Computed values

r2SCAN meta-GGA predicts that MnCuGe in F-43m has a G-modulus of 42.5 GPa and an elastic modulus of 112 GPa.

DFT (PBE) predicts that half-Heusler MgAuSn has a G-modulus of 26 GPa and an elastic modulus of 68 GPa.

r2SCAN+rVV10 predicts that BaAs₂O₆ in P3̄1m has a G-modulus of 60 GPa and an elastic modulus of 155 GPa.

r2SCAN meta-GGA predicts that EuPdPt2 in R-3m has a G-modulus of 57 GPa and an elastic modulus of 153 GPa.